{"formula": "α-quartz silicon(IV) oxide", "sg": "P3221, No. 154", "case": "(0001)-oriented surface, 7.3-Å-thick slab", "expt.": "SiO2 (quartz, P3121): mean surface energy = 0.78 J/m² (powder)", "xc": "Vashishta (force field)", "surface energy γ [J/m^2]": 0.35}
{"formula": "B3SbAs2", "sg": "Imm2, No. 44", "case": "(010)-oriented surface, 10.5-Å-thick slab", "xc": "SCAN", "remark": "doubtful: it includes the strain energy of another functional's geometry", "surface energy γ [J/m^2]": 1.66}
{"formula": "α-tungstia", "sg": "P4/ncc, No. 130", "case": "(100)-oriented surface, 5.2-Å-thick slab", "xc": "r2SCAN+rVV10", "surface energy γ [J/m^2]": 1.07}
{"formula": "CoAg", "sg": "R-3m, No. 166", "case": "(11-20)-oriented surface, 8.0-Å-thick slab", "xc": "MACE-MPA-0 (machine-learned potential)", "surface energy γ [J/m^2]": 0.92}
{"formula": "MnFeSe2", "sg": "P-3m1, No. 164", "case": "(11-20)-oriented surface, 5.7-Å-thick slab", "xc": "DFT (PBE)", "surface energy γ [J/m^2]": 0.62}
{"formula": "B2 muriate of potash", "case": "(110)-oriented surface, 15.9-Å-thick slab", "expt.": "KCl (Fm-3m): surface energy = 0.11 J/m² (298 K)", "xc": "DFT-LDA", "remark": "doubtful: it includes the strain energy of another functional's geometry", "surface energy γ [J/m^2]": 0.29}
{"formula": "InScO3", "sg": "C2/m, No. 12", "case": "(100)-oriented surface, 5.8-Å-thick slab", "xc": "vdW-DF-C09", "remark": "doubtful: it includes the strain energy of another functional's geometry", "surface energy γ [J/m^2]": 1.32}
{"formula": "NiCu2Al", "sg": "R-3m", "case": "(11-20) surface, 5.2 Å film", "xc": "DFT (PBEsol)", "surface energy γ [J/m^2]": 1.68}
{"formula": "NbWB2", "sg": "Amm2", "case": "(010) surface, 8.0 Å film", "xc": "MACE-MPA-0 (machine-learned potential)", "surface energy γ [J/m^2]": 3.29}
{"formula": "wurtzite magnesium telluride", "case": "(10-10)-oriented surface, 4.0-Å-thick slab", "xc": "PET-OMAD-S+D3(BJ) (machine-learned potential)", "surface energy γ [J/m^2]": 0.46}
{"formula": "CaLaAlO4", "sg": "I4mm, No. 107", "case": "(100)-oriented surface, 9.3-Å-thick slab", "xc": "vdW-DF-C09", "remark": "doubtful: it includes the strain energy of another functional's geometry", "surface energy γ [J/m^2]": 1.73}
{"formula": "fluorite-type nickel disilicide", "case": "(110)-oriented surface, 3.8-Å-thick slab", "xc": "r2SCAN meta-GGA", "remark": "doubtful: it includes the strain energy of another functional's geometry", "surface energy γ [J/m^2]": 1.39}
{"formula": "ZrGeSi", "sg": "Fdd2, No. 43", "case": "(010)-oriented surface, 4.6-Å-thick slab", "xc": "DFT (PBEsol)", "remark": "doubtful: it includes the strain energy of another functional's geometry", "surface energy γ [J/m^2]": 1.67}
{"formula": "Hf2Ta3C5", "sg": "Immm, No. 71", "case": "(010)-oriented surface, 4.5-Å-thick slab", "xc": "DFT (PBEsol)", "surface energy γ [J/m^2]": 2.07}
{"formula": "chalcopyrite cadmium germanium diarsenide", "case": "(110)-oriented surface, 12.6-Å-thick slab", "xc": "r2SCAN+D3(BJ)-ATM", "surface energy γ [J/m^2]": 0.69}
{"formula": "CuSn4", "sg": "Ccce, No. 68", "case": "(110)-oriented surface, 5.6-Å-thick slab", "xc": "DFT (PBE)", "remark": "doubtful: it includes the strain energy of another functional's geometry", "surface energy γ [J/m^2]": 0.31}
{"formula": "rock-salt zinc monoxide", "sg": "Fm-3m, No. 225", "case": "(110)-oriented surface, 7.7-Å-thick slab", "xc": "SevenNet-l3i5 (machine-learned potential)", "surface energy γ [J/m^2]": 1.41}
{"formula": "nickel monosilicide", "sg": "Pmmn, No. 59", "case": "(010)-oriented surface, 11.4-Å-thick slab", "xc": "MACE-MPA-0 (machine-learned potential)", "remark": "doubtful", "surface energy γ [J/m^2]": 1.66}
{"formula": "δ-WN", "sg": "P-6m2", "case": "(11-20) surface, 7.2 Å film", "xc": "MACE-MPA-0 (machine-learned potential)", "surface energy γ [J/m^2]": 2.19}
{"formula": "HfZrNi2Sn2", "sg": "R3m, No. 160", "case": "(11-20)-oriented surface, 6.4-Å-thick slab", "xc": "PET-OMat-S (machine-learned potential)", "surface energy γ [J/m^2]": 1.76}
{"formula": "InScAl2O6", "sg": "P21/c", "case": "(001) surface, 7.7 Å film", "xc": "r2SCAN meta-GGA", "surface energy γ [J/m^2]": 1.50}
{"formula": "BaAg2S2", "sg": "P-3m1, No. 164", "case": "(10-11)-oriented surface, 13.5-Å-thick slab", "xc": "DFT (PBE)", "surface energy γ [J/m^2]": 0.50}
{"formula": "hexagonal lanthanum oxysulphide", "case": "(10-11)-oriented surface, 6.2-Å-thick slab", "xc": "DFT (PBEsol)", "surface energy γ [J/m^2]": 0.59}
{"formula": "C54-titanium disilicide", "case": "(100)-oriented surface, 3.6-Å-thick slab", "xc": "DFT-LDA", "surface energy γ [J/m^2]": 2.29}